{"formula": "PdGe2O6", "sg": "P4_2/mnm, no. 136", "case": "temperature: 300, grain: 20, mass of: Pd, mass: 54.9", "xc": "Boltzmann equation in r2SCAN, with Pd's mass set to 54.9", "κ_l,avg (300 K, BTE, r2SCAN, mass of one element modified) [W/mK]": 33.53, "largest eigenvalue of κ_lat (r2SCAN, phonon BTE, T = 300 K, one element's mass altered) [W/mK]": 40.33, "r2SCAN BTE phonon thermal conductivity κ_ph in the direction of poorest heat conduction at 300 K, with one element assigned a different mass [W/mK]": 30.13, "lattice thermal conductivity anisotropy κ_max/κ_min at 300 K with one element's mass changed (BTE, r2SCAN)": 1.34, "κ_lat (avg., isotopically pure, 300 K, r2SCAN-BTE, mass of one element modified) [W/mK]": 35.32, "r²SCAN BTE mode-averaged phonon linewidth normalized by frequency at 300 K with mass substitution on one element [%]": 0.72}
{"formula": "Lu2O3", "sg": "R-3c, no. 167", "case": "temperature: 300, mass of: Lu, mass: 45.0", "xc": "Boltzmann equation in r2SCAN, with Lu's mass set to 45", "κ_l,avg (300 K, BTE, r2SCAN, mass of one element modified) [W/mK]": 17.02, "largest eigenvalue of κ_lat (r2SCAN, phonon BTE, T = 300 K, one element's mass altered) [W/mK]": 17.50, "r2SCAN BTE phonon thermal conductivity κ_ph in the direction of poorest heat conduction at 300 K, with one element assigned a different mass [W/mK]": 16.06, "lattice thermal conductivity anisotropy κ_max/κ_min at 300 K with one element's mass changed (BTE, r2SCAN)": 1.09, "κ_lat (avg., isotopically pure, 300 K, r2SCAN-BTE, mass of one element modified) [W/mK]": 17.03, "r²SCAN BTE mode-averaged phonon linewidth normalized by frequency at 300 K with mass substitution on one element [%]": 1.18}
{"formula": "β-B2O3", "sg": "Cmc2_1, no. 36", "case": "temperature: 300, mass of: B, mass: 27.0", "xc": "Boltzmann equation in r2SCAN, with B's mass set to 27", "κ_l,avg (300 K, BTE, r2SCAN, mass of one element modified) [W/mK]": 80.42, "largest eigenvalue of κ_lat (r2SCAN, phonon BTE, T = 300 K, one element's mass altered) [W/mK]": 88.76, "r2SCAN BTE phonon thermal conductivity κ_ph in the direction of poorest heat conduction at 300 K, with one element assigned a different mass [W/mK]": 72.18, "lattice thermal conductivity anisotropy κ_max/κ_min at 300 K with one element's mass changed (BTE, r2SCAN)": 1.23, "κ_lat (avg., isotopically pure, 300 K, r2SCAN-BTE, mass of one element modified) [W/mK]": 84.28, "r²SCAN BTE mode-averaged phonon linewidth normalized by frequency at 300 K with mass substitution on one element [%]": 0.62}
{"formula": "Zn4Te3Se", "sg": "P-43m", "case": "temperature: 300, grain: 50, mass of: Se, mass: 127.6", "xc": "Boltzmann equation in r2SCAN+rVV10, with Se's mass set to 127.6", "κ_l,avg (300 K, BTE, r2SCAN, mass of one element modified) [W/mK]": 15.90, "largest eigenvalue of κ_lat (r2SCAN, phonon BTE, T = 300 K, one element's mass altered) [W/mK]": 15.90, "r2SCAN BTE phonon thermal conductivity κ_ph in the direction of poorest heat conduction at 300 K, with one element assigned a different mass [W/mK]": 15.90, "lattice thermal conductivity anisotropy κ_max/κ_min at 300 K with one element's mass changed (BTE, r2SCAN)": 1.00, "κ_lat (avg., isotopically pure, 300 K, r2SCAN-BTE, mass of one element modified) [W/mK]": 16.46, "r²SCAN BTE mode-averaged phonon linewidth normalized by frequency at 300 K with mass substitution on one element [%]": 1.05}
{"formula": "CdAl2GeP4", "sg": "I-42m, no. 121", "case": "temperature: 300, mass of: Ge, mass: 28.1", "xc": "Boltzmann equation in r2SCAN, with Ge's mass set to 28.1", "κ_l,avg (300 K, BTE, r2SCAN, mass of one element modified) [W/mK]": 21.48, "largest eigenvalue of κ_lat (r2SCAN, phonon BTE, T = 300 K, one element's mass altered) [W/mK]": 21.82, "r2SCAN BTE phonon thermal conductivity κ_ph in the direction of poorest heat conduction at 300 K, with one element assigned a different mass [W/mK]": 20.81, "lattice thermal conductivity anisotropy κ_max/κ_min at 300 K with one element's mass changed (BTE, r2SCAN)": 1.05, "κ_lat (avg., isotopically pure, 300 K, r2SCAN-BTE, mass of one element modified) [W/mK]": 22.00, "r²SCAN BTE mode-averaged phonon linewidth normalized by frequency at 300 K with mass substitution on one element [%]": 0.52}
{"formula": "Na2Ga3N3H2", "sg": "R3m", "case": "temperature: 300, mass of: Na, mass: 7.0", "xc": "Boltzmann equation in r2SCAN, with Na's mass set to 7", "κ_l,avg (300 K, BTE, r2SCAN, mass of one element modified) [W/mK]": 31.80, "largest eigenvalue of κ_lat (r2SCAN, phonon BTE, T = 300 K, one element's mass altered) [W/mK]": 46.00, "r2SCAN BTE phonon thermal conductivity κ_ph in the direction of poorest heat conduction at 300 K, with one element assigned a different mass [W/mK]": 3.39, "lattice thermal conductivity anisotropy κ_max/κ_min at 300 K with one element's mass changed (BTE, r2SCAN)": 13.57, "κ_lat (avg., isotopically pure, 300 K, r2SCAN-BTE, mass of one element modified) [W/mK]": 33.36, "r²SCAN BTE mode-averaged phonon linewidth normalized by frequency at 300 K with mass substitution on one element [%]": 0.85}
{"formula": "ordered Hg0.5Zn0.5Se", "sg": "Pna2_1, no. 33", "case": "temperature: 300, mass of: Hg, mass: 65.4", "xc": "Boltzmann equation in r2SCAN, with Hg's mass set to 65.4", "κ_l,avg (300 K, BTE, r2SCAN, mass of one element modified) [W/mK]": 1.66, "largest eigenvalue of κ_lat (r2SCAN, phonon BTE, T = 300 K, one element's mass altered) [W/mK]": 1.73, "r2SCAN BTE phonon thermal conductivity κ_ph in the direction of poorest heat conduction at 300 K, with one element assigned a different mass [W/mK]": 1.53, "lattice thermal conductivity anisotropy κ_max/κ_min at 300 K with one element's mass changed (BTE, r2SCAN)": 1.13, "κ_lat (avg., isotopically pure, 300 K, r2SCAN-BTE, mass of one element modified) [W/mK]": 1.67, "r²SCAN BTE mode-averaged phonon linewidth normalized by frequency at 300 K with mass substitution on one element [%]": 4.40}
{"formula": "ZnBeSe2", "sg": "P-4m2", "case": "temperature: 300, mass of: Zn, mass: 9.0", "xc": "Boltzmann equation in r2SCAN+rVV10, with Zn's mass set to 9", "κ_l,avg (300 K, BTE, r2SCAN, mass of one element modified) [W/mK]": 50.29, "largest eigenvalue of κ_lat (r2SCAN, phonon BTE, T = 300 K, one element's mass altered) [W/mK]": 52.83, "r2SCAN BTE phonon thermal conductivity κ_ph in the direction of poorest heat conduction at 300 K, with one element assigned a different mass [W/mK]": 45.20, "lattice thermal conductivity anisotropy κ_max/κ_min at 300 K with one element's mass changed (BTE, r2SCAN)": 1.17, "κ_lat (avg., isotopically pure, 300 K, r2SCAN-BTE, mass of one element modified) [W/mK]": 67.84, "r²SCAN BTE mode-averaged phonon linewidth normalized by frequency at 300 K with mass substitution on one element [%]": 0.40}
{"formula": "KBa2GaO4", "sg": "Pnma", "case": "temperature: 300, mass of: Ba, mass: 39.0", "xc": "Boltzmann equation in r2SCAN, with Ba's mass set to 39", "κ_l,avg (300 K, BTE, r2SCAN, mass of one element modified) [W/mK]": 1.69, "largest eigenvalue of κ_lat (r2SCAN, phonon BTE, T = 300 K, one element's mass altered) [W/mK]": 1.81, "r2SCAN BTE phonon thermal conductivity κ_ph in the direction of poorest heat conduction at 300 K, with one element assigned a different mass [W/mK]": 1.62, "lattice thermal conductivity anisotropy κ_max/κ_min at 300 K with one element's mass changed (BTE, r2SCAN)": 1.12, "κ_lat (avg., isotopically pure, 300 K, r2SCAN-BTE, mass of one element modified) [W/mK]": 1.70, "r²SCAN BTE mode-averaged phonon linewidth normalized by frequency at 300 K with mass substitution on one element [%]": 4.93}
{"formula": "HgCdS2", "sg": "P-4m2", "case": "temperature: 300, mass of: Hg, mass: 112.4", "xc": "Boltzmann equation in r2SCAN+rVV10, with Hg's mass set to 112.4", "κ_l,avg (300 K, BTE, r2SCAN, mass of one element modified) [W/mK]": 1.17, "largest eigenvalue of κ_lat (r2SCAN, phonon BTE, T = 300 K, one element's mass altered) [W/mK]": 1.25, "r2SCAN BTE phonon thermal conductivity κ_ph in the direction of poorest heat conduction at 300 K, with one element assigned a different mass [W/mK]": 1.00, "lattice thermal conductivity anisotropy κ_max/κ_min at 300 K with one element's mass changed (BTE, r2SCAN)": 1.25, "κ_lat (avg., isotopically pure, 300 K, r2SCAN-BTE, mass of one element modified) [W/mK]": 1.17, "r²SCAN BTE mode-averaged phonon linewidth normalized by frequency at 300 K with mass substitution on one element [%]": 5.87}
{"formula": "Pt2TiO6", "sg": "P4_2/mnm, no. 136", "case": "temperature: 300, mass of: Pt, mass: 48.0", "xc": "Boltzmann equation in r2SCAN, with Pt's mass set to 48", "κ_l,avg (300 K, BTE, r2SCAN, mass of one element modified) [W/mK]": 29.05, "largest eigenvalue of κ_lat (r2SCAN, phonon BTE, T = 300 K, one element's mass altered) [W/mK]": 32.57, "r2SCAN BTE phonon thermal conductivity κ_ph in the direction of poorest heat conduction at 300 K, with one element assigned a different mass [W/mK]": 27.29, "lattice thermal conductivity anisotropy κ_max/κ_min at 300 K with one element's mass changed (BTE, r2SCAN)": 1.19, "κ_lat (avg., isotopically pure, 300 K, r2SCAN-BTE, mass of one element modified) [W/mK]": 29.44, "r²SCAN BTE mode-averaged phonon linewidth normalized by frequency at 300 K with mass substitution on one element [%]": 0.79}
{"formula": "Al3SnGeSb3", "sg": "R3m, no. 160", "case": "temperature: 300, mass of: Ge, mass: 28.1", "xc": "Boltzmann equation in r2SCAN+rVV10, with Ge's mass set to 28.1", "κ_l,avg (300 K, BTE, r2SCAN, mass of one element modified) [W/mK]": 43.49, "largest eigenvalue of κ_lat (r2SCAN, phonon BTE, T = 300 K, one element's mass altered) [W/mK]": 46.93, "r2SCAN BTE phonon thermal conductivity κ_ph in the direction of poorest heat conduction at 300 K, with one element assigned a different mass [W/mK]": 36.62, "lattice thermal conductivity anisotropy κ_max/κ_min at 300 K with one element's mass changed (BTE, r2SCAN)": 1.28, "κ_lat (avg., isotopically pure, 300 K, r2SCAN-BTE, mass of one element modified) [W/mK]": 46.51, "r²SCAN BTE mode-averaged phonon linewidth normalized by frequency at 300 K with mass substitution on one element [%]": 0.20}
{"formula": "Mg3TeO6", "sg": "R-3, no. 148", "case": "temperature: 300, mass of: Mg, mass: 157.2", "xc": "Boltzmann equation in r2SCAN, with Mg's mass set to 157.2", "κ_l,avg (300 K, BTE, r2SCAN, mass of one element modified) [W/mK]": 6.50, "largest eigenvalue of κ_lat (r2SCAN, phonon BTE, T = 300 K, one element's mass altered) [W/mK]": 6.73, "r2SCAN BTE phonon thermal conductivity κ_ph in the direction of poorest heat conduction at 300 K, with one element assigned a different mass [W/mK]": 6.04, "lattice thermal conductivity anisotropy κ_max/κ_min at 300 K with one element's mass changed (BTE, r2SCAN)": 1.11, "κ_lat (avg., isotopically pure, 300 K, r2SCAN-BTE, mass of one element modified) [W/mK]": 6.62, "r²SCAN BTE mode-averaged phonon linewidth normalized by frequency at 300 K with mass substitution on one element [%]": 2.26}
{"formula": "BaLaAlGeO6", "sg": "F-43m", "case": "temperature: 300, mass of: La, mass: 50.0", "xc": "Boltzmann equation in r2SCAN, with La's mass set to 50", "κ_l,avg (300 K, BTE, r2SCAN, mass of one element modified) [W/mK]": 4.15, "largest eigenvalue of κ_lat (r2SCAN, phonon BTE, T = 300 K, one element's mass altered) [W/mK]": 4.15, "r2SCAN BTE phonon thermal conductivity κ_ph in the direction of poorest heat conduction at 300 K, with one element assigned a different mass [W/mK]": 4.15, "lattice thermal conductivity anisotropy κ_max/κ_min at 300 K with one element's mass changed (BTE, r2SCAN)": 1.00, "κ_lat (avg., isotopically pure, 300 K, r2SCAN-BTE, mass of one element modified) [W/mK]": 4.16, "r²SCAN BTE mode-averaged phonon linewidth normalized by frequency at 300 K with mass substitution on one element [%]": 3.70}
{"formula": "zinc-blende BeSe", "case": "temperature: 300, mass of: Be, mass: 3.0", "xc": "Boltzmann equation in r2SCAN+rVV10, with Be's mass set to 3", "κ_l,avg (300 K, BTE, r2SCAN, mass of one element modified) [W/mK]": 107.05, "largest eigenvalue of κ_lat (r2SCAN, phonon BTE, T = 300 K, one element's mass altered) [W/mK]": 107.05, "r2SCAN BTE phonon thermal conductivity κ_ph in the direction of poorest heat conduction at 300 K, with one element assigned a different mass [W/mK]": 107.05, "lattice thermal conductivity anisotropy κ_max/κ_min at 300 K with one element's mass changed (BTE, r2SCAN)": 1.00, "κ_lat (avg., isotopically pure, 300 K, r2SCAN-BTE, mass of one element modified) [W/mK]": 197.70, "r²SCAN BTE mode-averaged phonon linewidth normalized by frequency at 300 K with mass substitution on one element [%]": 0.47}
{"formula": "CuAu-ordered Ga0.5Al0.5N", "case": "temperature: 300, grain: 20, mass of: Al, mass: 69.7", "xc": "Boltzmann equation in r2SCAN, with Al's mass set to 69.7", "κ_l,avg (300 K, BTE, r2SCAN, mass of one element modified) [W/mK]": 225.97, "largest eigenvalue of κ_lat (r2SCAN, phonon BTE, T = 300 K, one element's mass altered) [W/mK]": 231.08, "r2SCAN BTE phonon thermal conductivity κ_ph in the direction of poorest heat conduction at 300 K, with one element assigned a different mass [W/mK]": 215.75, "lattice thermal conductivity anisotropy κ_max/κ_min at 300 K with one element's mass changed (BTE, r2SCAN)": 1.07, "κ_lat (avg., isotopically pure, 300 K, r2SCAN-BTE, mass of one element modified) [W/mK]": 284.84, "r²SCAN BTE mode-averaged phonon linewidth normalized by frequency at 300 K with mass substitution on one element [%]": 0.18}
{"formula": "HgCd3Se4", "sg": "P-43m", "case": "temperature: 300, mass of: Hg, mass: 65.4", "xc": "Boltzmann equation in r2SCAN+rVV10, with Hg's mass set to 65.4", "κ_l,avg (300 K, BTE, r2SCAN, mass of one element modified) [W/mK]": 1.91, "largest eigenvalue of κ_lat (r2SCAN, phonon BTE, T = 300 K, one element's mass altered) [W/mK]": 1.91, "r2SCAN BTE phonon thermal conductivity κ_ph in the direction of poorest heat conduction at 300 K, with one element assigned a different mass [W/mK]": 1.91, "lattice thermal conductivity anisotropy κ_max/κ_min at 300 K with one element's mass changed (BTE, r2SCAN)": 1.00, "κ_lat (avg., isotopically pure, 300 K, r2SCAN-BTE, mass of one element modified) [W/mK]": 1.92, "r²SCAN BTE mode-averaged phonon linewidth normalized by frequency at 300 K with mass substitution on one element [%]": 5.05}
{"formula": "ordered Ga0.75Al1.25O3", "sg": "R3, no. 146", "case": "temperature: 300, mass of: Ga, mass: 27.0", "xc": "Boltzmann equation in r2SCAN, with Ga's mass set to 27", "κ_l,avg (300 K, BTE, r2SCAN, mass of one element modified) [W/mK]": 21.31, "largest eigenvalue of κ_lat (r2SCAN, phonon BTE, T = 300 K, one element's mass altered) [W/mK]": 23.42, "r2SCAN BTE phonon thermal conductivity κ_ph in the direction of poorest heat conduction at 300 K, with one element assigned a different mass [W/mK]": 20.26, "lattice thermal conductivity anisotropy κ_max/κ_min at 300 K with one element's mass changed (BTE, r2SCAN)": 1.16, "κ_lat (avg., isotopically pure, 300 K, r2SCAN-BTE, mass of one element modified) [W/mK]": 21.37, "r²SCAN BTE mode-averaged phonon linewidth normalized by frequency at 300 K with mass substitution on one element [%]": 1.00}
{"formula": "Be6GeO8", "sg": "P-42m, no. 111", "case": "temperature: 300, mass of: Be, mass: 24.3", "xc": "Boltzmann equation in r2SCAN, with Be's mass set to 24.3", "κ_l,avg (300 K, BTE, r2SCAN, mass of one element modified) [W/mK]": 49.06, "largest eigenvalue of κ_lat (r2SCAN, phonon BTE, T = 300 K, one element's mass altered) [W/mK]": 50.98, "r2SCAN BTE phonon thermal conductivity κ_ph in the direction of poorest heat conduction at 300 K, with one element assigned a different mass [W/mK]": 45.23, "lattice thermal conductivity anisotropy κ_max/κ_min at 300 K with one element's mass changed (BTE, r2SCAN)": 1.13, "κ_lat (avg., isotopically pure, 300 K, r2SCAN-BTE, mass of one element modified) [W/mK]": 50.81, "r²SCAN BTE mode-averaged phonon linewidth normalized by frequency at 300 K with mass substitution on one element [%]": 0.39}
{"formula": "BeGeN2", "sg": "P-4m2, no. 115", "case": "temperature: 300, mass of: Be, mass: 72.6", "xc": "Boltzmann equation in r2SCAN+rVV10, with Be's mass set to 72.6", "κ_l,avg (300 K, BTE, r2SCAN, mass of one element modified) [W/mK]": 74.52, "largest eigenvalue of κ_lat (r2SCAN, phonon BTE, T = 300 K, one element's mass altered) [W/mK]": 81.97, "r2SCAN BTE phonon thermal conductivity κ_ph in the direction of poorest heat conduction at 300 K, with one element assigned a different mass [W/mK]": 59.61, "lattice thermal conductivity anisotropy κ_max/κ_min at 300 K with one element's mass changed (BTE, r2SCAN)": 1.38, "κ_lat (avg., isotopically pure, 300 K, r2SCAN-BTE, mass of one element modified) [W/mK]": 81.45, "r²SCAN BTE mode-averaged phonon linewidth normalized by frequency at 300 K with mass substitution on one element [%]": 0.60}